Computed values

compound, case, functional, remark, average ECN of La, ⟨d_bond⟩ of La [angstrom], ⟨q_Bader⟩ of La [e], mean cation coordination number of F, ⟨d_bond⟩ of F [angstrom], ⟨q_Bader⟩ of F [e]
"slab model of the monoclinic Hf0.5Zr0.5O2 (001) surface (P21/c, free-standing, 6 cation layers)", "Hf and Zr in alternate planes, 2×1 cell, bare, doped with 1 La for Hf and 1 F for O per 53 Å² cell, dopants in the second cation layer at the face with the lower vacuum level before doping", r2SCAN+rVV10, not checked against measurements, 6.8, 2.389, 2.17, 3, 2.330, -0.82